{"compound": "CdZn2SSe2", "space_group": "I-4m2", "method": "r2SCAN+D4", "formation energy [eV per atom]": -0.8}